Simulation summary

Calculations on indium replacing tin (In_Sn) (next to 6 Ag and 3 Sc) in trigonal ScAgSn [P31m, no. 157] (1/9 substitution) with DFT (LDA) yield an electronic density of states near the Fermi level (within about 0.4 eV) of 0.356 states/eV per atom.
Calculations on a (110) thin film of Sn (about 10 Å thick, with indium in place of the outermost tin) with DFT (PBE) yield an E_vac − EF of 3.95 eV.
Calculations on a (100)-oriented surface of rutile SnO2 (9.7 Å thick film) with rigid-ion Morse (force field) yield a surface energy of 2.20 J/m².
Calculations on a free-standing 2D crystal of rhombohedral SnSb2Se2Te2 [R3m, no. 160] (layer count 1) with DFT (LDA) yield a theoretical lowest direct band-gap energy E_dir of 0.520 eV.